{"formula": "BaZn2Si2O7", "sg": "Cmcm", "xc": "DD-r2SCANH with spin-orbit coupling", "minimum direct energy gap less the fundamental gap with the dielectric-dependent hybrid DD-r²SCANH [eV]": 0.17}
{"formula": "TmGaO3", "sg": "P63cm", "xc": "DD-r2SCANH", "remark": "4f levels left out", "minimum direct energy gap less the fundamental gap with the dielectric-dependent hybrid DD-r²SCANH [eV]": 0.07}
{"formula": "Hf3SnO8", "sg": "P2", "xc": "DD-r2SCANH with spin-orbit coupling", "minimum direct energy gap less the fundamental gap with the dielectric-dependent hybrid DD-r²SCANH [eV]": 0.11}
{"formula": "CaFe2O4-type calcium gallate", "xc": "DD-r2SCANH with spin-orbit coupling", "minimum direct energy gap less the fundamental gap with the dielectric-dependent hybrid DD-r²SCANH [eV]": 0.09}
{"formula": "Rh2O3", "sg": "Pbcn", "xc": "DD-r2SCANH with spin-orbit coupling", "minimum direct energy gap less the fundamental gap with the dielectric-dependent hybrid DD-r²SCANH [eV]": 0.00}
{"formula": "AgIn5Se4S4", "sg": "P-42m", "xc": "DD-r2SCANH with spin-orbit coupling", "minimum direct energy gap less the fundamental gap with the dielectric-dependent hybrid DD-r²SCANH [eV]": 0.16}
{"formula": "zinc tin nitride (ZnSnN2)", "sg": "P3m1", "xc": "DD-r2SCANH with spin-orbit coupling", "minimum direct energy gap less the fundamental gap with the dielectric-dependent hybrid DD-r²SCANH [eV]": 0.27}
{"formula": "K2MgO2", "sg": "Ibam", "xc": "DD-r2SCANH", "minimum direct energy gap less the fundamental gap with the dielectric-dependent hybrid DD-r²SCANH [eV]": 0.38}
{"formula": "MgAs2O6", "sg": "P-31m", "xc": "DD-r2SCANH with spin-orbit coupling", "minimum direct energy gap less the fundamental gap with the dielectric-dependent hybrid DD-r²SCANH [eV]": 0.12}
{"formula": "Li(C2H3N)(BF4)", "sg": "P21/c", "xc": "DD-r2SCANH", "minimum direct energy gap less the fundamental gap with the dielectric-dependent hybrid DD-r²SCANH [eV]": 0.02}
{"formula": "sodium orthotellurate (Na6TeO6)", "sg": "R-3", "xc": "DD-r2SCANH with spin-orbit coupling", "minimum direct energy gap less the fundamental gap with the dielectric-dependent hybrid DD-r²SCANH [eV]": 0.13}
{"formula": "calcium metavanadate (CaV2O6)", "sg": "C2/m", "xc": "DD-r2SCANH", "minimum direct energy gap less the fundamental gap with the dielectric-dependent hybrid DD-r²SCANH [eV]": 0.04}
{"formula": "Sr4SnN4", "sg": "P21/c", "xc": "DD-r2SCANH with spin-orbit coupling", "minimum direct energy gap less the fundamental gap with the dielectric-dependent hybrid DD-r²SCANH [eV]": 0.00}
{"formula": "Ag2BeSiS4", "sg": "I-4", "xc": "DD-r2SCANH with spin-orbit coupling", "minimum direct energy gap less the fundamental gap with the dielectric-dependent hybrid DD-r²SCANH [eV]": 0.15}
{"formula": "Ca2BiScO6", "sg": "P21/c", "xc": "DD-r2SCANH with spin-orbit coupling", "minimum direct energy gap less the fundamental gap with the dielectric-dependent hybrid DD-r²SCANH [eV]": 0.16}
{"formula": "Sc2Zr2O7", "sg": "C2/m", "xc": "DD-r2SCANH with spin-orbit coupling", "minimum direct energy gap less the fundamental gap with the dielectric-dependent hybrid DD-r²SCANH [eV]": 0.02}
{"formula": "ZnSc2Se4", "sg": "Fd-3m", "xc": "DD-r2SCANH with spin-orbit coupling", "minimum direct energy gap less the fundamental gap with the dielectric-dependent hybrid DD-r²SCANH [eV]": 0.00}
{"formula": "BaZn2O3", "sg": "Cmc21", "xc": "DD-r2SCANH with spin-orbit coupling", "minimum direct energy gap less the fundamental gap with the dielectric-dependent hybrid DD-r²SCANH [eV]": 0.00}
{"formula": "β-SrCN2", "sg": "R-3m", "xc": "DD-r2SCANH with spin-orbit coupling", "minimum direct energy gap less the fundamental gap with the dielectric-dependent hybrid DD-r²SCANH [eV]": 1.01}
{"formula": "ZnBeGe2N4", "sg": "Pc", "xc": "DD-r2SCANH with spin-orbit coupling", "minimum direct energy gap less the fundamental gap with the dielectric-dependent hybrid DD-r²SCANH [eV]": 0.00}
{"formula": "La3B2N5", "sg": "P21/c", "xc": "DD-r2SCANH with spin-orbit coupling", "minimum direct energy gap less the fundamental gap with the dielectric-dependent hybrid DD-r²SCANH [eV]": 0.08}
{"formula": "Cu2ZnSiTeS3", "sg": "Cm", "xc": "DD-r2SCANH with spin-orbit coupling", "minimum direct energy gap less the fundamental gap with the dielectric-dependent hybrid DD-r²SCANH [eV]": 0.03}
{"formula": "warwickite-type MgGaO(BO3)", "xc": "DD-r2SCANH with spin-orbit coupling", "minimum direct energy gap less the fundamental gap with the dielectric-dependent hybrid DD-r²SCANH [eV]": 0.01}
{"formula": "SiSeS", "sg": "P21/c", "xc": "DD-r2SCANH with spin-orbit coupling", "minimum direct energy gap less the fundamental gap with the dielectric-dependent hybrid DD-r²SCANH [eV]": 0.02}
{"formula": "ordered LiSn0.5Si0.5S2", "sg": "I-42m", "xc": "DD-r2SCANH with spin-orbit coupling", "minimum direct energy gap less the fundamental gap with the dielectric-dependent hybrid DD-r²SCANH [eV]": 0.03}
{"formula": "BeAl2SiN4", "sg": "Pc", "xc": "DD-r2SCANH", "minimum direct energy gap less the fundamental gap with the dielectric-dependent hybrid DD-r²SCANH [eV]": 0.12}
{"formula": "ordered Zr0.75Ti0.25O2", "sg": "I-42m", "xc": "DD-r2SCANH with spin-orbit coupling", "minimum direct energy gap less the fundamental gap with the dielectric-dependent hybrid DD-r²SCANH [eV]": 0.10}
{"formula": "ZnBeSe2", "sg": "I-42d", "xc": "DD-r2SCANH with spin-orbit coupling", "minimum direct energy gap less the fundamental gap with the dielectric-dependent hybrid DD-r²SCANH [eV]": 0.00}
{"formula": "K3Cd2SbO6", "sg": "C2/m", "xc": "DD-r2SCANH with spin-orbit coupling", "minimum direct energy gap less the fundamental gap with the dielectric-dependent hybrid DD-r²SCANH [eV]": 0.17}
{"formula": "Al2CS", "sg": "Pna21", "xc": "DD-r2SCANH", "minimum direct energy gap less the fundamental gap with the dielectric-dependent hybrid DD-r²SCANH [eV]": 0.00}
{"formula": "YIn3S6", "sg": "P21/m", "xc": "DD-r2SCANH with spin-orbit coupling", "minimum direct energy gap less the fundamental gap with the dielectric-dependent hybrid DD-r²SCANH [eV]": 0.19}
{"formula": "ThZnAsN", "sg": "R-3m", "xc": "DD-r2SCANH with spin-orbit coupling", "minimum direct energy gap less the fundamental gap with the dielectric-dependent hybrid DD-r²SCANH [eV]": 0.13}